Calculated properties

Y$_2$Mg$_2$In (space group #166)
functional: r²SCAN
λ$_{dip}$ (reflectance): 460 nm
dip reflectance: 43 %

Rh$_2$CoSn (space group #139)
functional: r²SCAN
λ$_{dip}$ (reflectance): 520 nm
dip reflectance: 46 %

HfFe2Si2 (space group I4/mmm)
functional: r²SCAN
λ$_{dip}$ (reflectance): 700 nm
dip reflectance: 53 %

ScPd$_2$Ga$_2$Sn (space group #164)
functional: r²SCAN
λ$_{dip}$ (reflectance): 390 nm
dip reflectance: 41 %

Sc$_2$ZrNiIr$_2$Al$_3$ (space group #38)
functional: r²SCAN
λ$_{dip}$ (reflectance): 620 nm
dip reflectance: 52 %

GaAlBi$_2$ (space group #160)
functional: r²SCAN+rVV10
λ$_{dip}$ (reflectance): 470 nm
dip reflectance: 38 %

ScTiN$_2$ (space group #166)
functional: r²SCAN
λ$_{dip}$ (reflectance): 600 nm
dip reflectance: 18 %

La$_3$Cu$_4$Zn$_2$ (space group #12)
functional: r²SCAN
λ$_{dip}$ (reflectance): 420 nm
dip reflectance: 41 %